Computed values

Task: estimate the PBE result for tetragonal Cu2AuTi [#123].
Answer: density of states within about 0.2 eV of the Fermi energy 0.786 states/eV per atom, avg. Fermi velocity vF 2.617 10⁵ m/s, DOS spin polarization near EF 24.85 % and highest spin magnetic moment among all atomic sites 0.323 Bohr magnetons

Task: estimate the r2SCAN result for LuSc5Ta2O14 [C2].
Answer: calculated band gap Eg 3.88 eV

Q: What does optB86b-vdW give for monoclinic ordered Ge1.5Sn0.5SiN4 [#6]?
A: The CBM effective mass is 0.31 mₑ.

Q: What does LDA give for the (100) face of orthorhombic NbScSi2 [#31] (t_film = 3.7 Å) (remark: doubtful: it includes the strain energy of another functional's geometry)?
A: The surface energy is 2.18 J m-2.

Task: estimate the PBEsol result for the (010) surface of WMo3 [Immm] (4.4 Å film).
Answer: mean NN distance 2.556 Å, slab thickness between the outermost nuclei 2.054 Å and min. internuclear distance 2.554 Å

Q: What does PBE give for a neutral zirconium vacancy defect (Vac_Zr) in monoclinic ZrO2 (24-atom host supercell)?
A: The avg. 1NN radial relaxation around the defect (+ outward, − inward) is 0.184 Å and the largest atomic shift in the host crystal is 0.364 Å.

Task: estimate the rev-vdW-DF2 result for the (100) surface of TaNbN2 [Imm2] (8.8 Å film) (remark: doubtful: it includes the strain energy of another functional's geometry).
Answer: surface energy 3.43 J m-2

Q: What does LDA give for the (100) face of tetragonal SnSb [#123] (t_film = 18.6 Å)?
A: The work function φ is 4.56 eV.

Task: estimate the PBEsol result for Ge substituting for As in EuMnCoAs2 [I-4m2] (25% Ge).
Answer: lattice parameter along the a axis 3.965 Å, lattice constant c 10.30 Å, ⟨dNN⟩ (dopant site, 4-fold coordination) 2.324 Å and volume change per atom -0.414 %

Task: estimate the r2SCAN result for Sc2In3AlN6 [C2/m].
Answer: CBM effective mass 0.23 mₑ

Q: What does PBE0@PBE give for a freestanding sheet of monoclinic ordered ZrS0.5Se1.5 [#8] (1-layer)?
A: The calculated minimum direct band gap is 2.230 eV.

Q: What does PET-OMAD-S (machine-learned potential) give for a freestanding sheet of tetragonal Pd5ScI2 [#139] (1-layer) (remark: doubtful: it includes the strain energy of another functional's geometry)?
A: The formation enthalpy is -0.58 eV per atom.